First-principles data

crystal; system; theory; remark; average length of the stretching bonds [angstrom]; Cartesian harmonic force constant k coupling the two atoms along their bond [eV/Å²]
hydroxylated (101) face of α-cristobalite SiO2 with 4.9 OH nm⁻² present as single silanols; band of the O-H stretch of OH bonded to Ga and Hf (one mode per cell) at the reacting site after the step Hf-O-H* + GaMe3 → Hf-O-GaMe2* + CH4 (earlier: HfCl4 binds at O-H and loses Cl as HCl, then H2O replaces the grafted group's Cl with OH, releasing HCl (three times)), 1.6 nm² cell; r²SCAN+rVV10; the product may have lower forms; 0.958; 51.3